Simulation summary

Calculations on magnesium fluorozirconate in No. 225 with DFT-r2SCAN yield a strongest Raman line above 50 cm⁻¹ of 255 cm⁻¹, a scattering efficiency of the strongest Raman line above 50 cm⁻¹ of 22.4 10⁻⁹ per cm and steradian, a scattering efficiency of all the Raman lines above 50 cm⁻¹, longitudinal ones aside of 36.5 10⁻⁹ per cm and steradian, a share of the strongest Raman line in the spectrum's area of 61 % and a highest vibration at Γ, without the longitudinal shift of 659 cm⁻¹.
Calculations on cadmium iodide (Cd₃I₂) in No. 12 with r²SCAN+D4 yield a strongest Raman line above 50 cm⁻¹ of 77 cm⁻¹, a scattering efficiency of the strongest Raman line above 50 cm⁻¹ of 10183.1 10⁻⁹ per cm and steradian, a scattering efficiency of all the Raman lines above 50 cm⁻¹, longitudinal ones aside of 20424.4 10⁻⁹ per cm and steradian, a share of the strongest Raman line in the spectrum's area of 50 % and a highest vibration at Γ, without the longitudinal shift of 196 cm⁻¹.
With DFT-r2SCAN, we obtain for polonium(IV) oxide in No. 225 a strongest Raman line above 50 cm⁻¹ of 465 cm⁻¹, a scattering efficiency of the strongest Raman line above 50 cm⁻¹ of 34.2 10⁻⁹ per cm and steradian, a scattering efficiency of all the Raman lines above 50 cm⁻¹, longitudinal ones aside of 34.2 10⁻⁹ per cm and steradian, a share of the strongest Raman line in the spectrum's area of 100 % and a highest vibration at Γ, without the longitudinal shift of 465 cm⁻¹.